Computed values

| Formula | Space group | Theory | Remark | Magnetization M [μB per atom] |
|---|---|---|---|---|
| Sr7LaHf2V6O24 | R-3m | DFT-PBEsol | - | 0.00 |
| NiCoMoS4 | I-4 | r²SCAN+rVV10 | the magnetic order is undecided | 0.14 |
| AlClF4 | P21/c, #14 | DFT-r2SCAN | - | 0.00 |
| Ti5AlSb2 | I4/mcm | DFT-r2SCAN | - | 0.00 |